Simulation summary

| Crystal | System | Functional | Remark | Energy of adsorption, negative when adsorption is favorable [eV] |
|---|---|---|---|---|
| HfI4/a-SiO2 (dried surface, strained exposed Si, 1.4 free OH nm⁻²) | coverage 0.69 per nm², intact | r2SCAN+rVV10 | this method missed its lab check; one small patch, and a learned potential made the glass; the surface is metastable, as it has a lower form; at best metastable, as a reacted form is lower in r2SCAN+rVV10 | -1.16 |